Simulation summary

Calculations on the (110) chalcopyrite CdGeAs2 surface (4.2 Å thin film) with DFT-LDA yield an electron affinity of 4.62 eV. With GGA-PBEsol, we obtain for the (010) AlCu2ScO4 surface (space group C2/m) (4.5 Å thin film) an electron affinity of 2.57 eV. With HSE03, we obtain for the (0001) trigonal Te surface (6.0 Å thin film) an electron affinity of 4.77 eV. When Te (P3121) is measured, the electron affinity is 4.6 eV. With HSE06@PBE, we obtain for the (11-20) surface of LaYO3 (space group P3m1) (5.7 Å film) an electron affinity of 1.18 eV. Calculations on a (100) film of NaHS (about 11 Å thick (on the ordered crystal's own axes), with K for the outermost Na) with DFT-LDA yield an electron affinity of 1.33 eV. Calculations on the (100) tetragonal rutile SnO2 surface (4.8 Å thin film) with GGA-PBE yield an electron affinity of 6.23 eV. Measurements on SnO2 (P42/mnm) find an electron affinity of 4.8 eV. Calculations on the (101) InNaTe2 surface (space group I4/mcm) (10.8 Å thin film) with GGA-PBE yield an electron affinity of 3.98 eV. Calculations on a (100) film of AlIn2Cu3O6 (around 14 Å in thickness, indices relative to the ordered structure's axes, outermost O exchanged for Se) with GGA-PBE yield an electron affinity of 4.93 eV. With HSE, we obtain for the (10-10) ThNa2F6 surface (space group P-62m) (15.6 Å thin film) an electron affinity of 0.83 eV. With GGA-PBEsol, we obtain for the (100) AlGa2P3 surface (space group I-4m2) (7.7 Å thin film) an electron affinity of 4.33 eV. Calculations on the (0001) In2O3 surface (space group P3121) (9.8 Å thin film) with GGA-PBEsol yield an electron affinity of 6.37 eV. When In2O3 (Ia-3) is measured, the electron affinity is 4.5 eV. Calculations on the (110) zinc-blende SiGe surface (H-terminated 9.8 Å slab) with r²SCAN yield an electron affinity of 3.32 eV. With GGA-PBEsol, we obtain for a sheet of ZrSSe (remark: doubtful) an electron affinity of 5.18 eV. With PBE0@PBE, we obtain for a sheet of GaInSe2 an electron affinity of 3.75 eV. Calculations on the (010) SnSi2N4 surface (space group P21/m) (6.1 Å thin film) with GGA-PBEsol yield an electron affinity of 5.19 eV. Calculations on the (001) Na3PSe4 surface (space group P-421c) (11.2 Å thin film) with GGA-PBEsol yield an electron affinity of 4.02 eV.